First-principles data

Formula; Symmetry; Functional; Theoretical minimum direct band gap [eV]; Theoretical SOC-corrected band gap [eV]; Theoretical spin-orbit-corrected direct band-gap energy [eV]
Zr2At3Cl3; Amm2; HSE06; 0.79; 0.70; 0.76